Simulation summary

Calculations on tetragonal Sr$_{2}$Ca$_{2}$P$_{2}$O (space group I4/mmm) with DFT-r2SCAN yield an electron effective mass of 0.31 m_e.
With r²SCAN+rVV10, we obtain for tetragonal BiAlSeCl$_{4}$ (space group I$\bar{4}$) an electron effective mass of 2.50 m_e.
With DFT-r2SCAN, we obtain for triclinic lead orthosilicate (Pb$_{2}$SiO$_{4}$) (space group P$\bar{1}$) an electron effective mass of 0.72 m_e.
Calculations on orthorhombic Cs$_{3}$Ge$_{2}$Br$_{4}$Cl$_{3}$ (space group Imm2) with r²SCAN+rVV10 yield an electron effective mass of 0.23 m_e.